inverse trirutile Cr2WO6 [P42/mnm] (temperature: 300, mass of: W, mass: 127.6) was studied in Boltzmann equation in r2SCAN, with W's mass set to 127.6 (remark: without scattering by spins), where its lattice thermal conductivity along b at 300 K by the Boltzmann equation in r2SCAN, with one element's mass changed equals 25.48 W/(m K) and its lattice thermal conductivity along c at 300 K by the Boltzmann equation in r2SCAN, with one element's mass changed equals 26.03 W/(m K).
Within Boltzmann equation in r2SCAN, with B's mass set to 190, Os4CeB4 [P42/n] (temperature: 300, mass of: B, mass: 190.0) (remark: without scattering by electrons or spins) is found to have a lattice thermal conductivity along b at 300 K by the Boltzmann equation in r2SCAN, with one element's mass changed of 4.87 W/(m K) and a lattice thermal conductivity along c at 300 K by the Boltzmann equation in r2SCAN, with one element's mass changed of 7.19 W/(m K).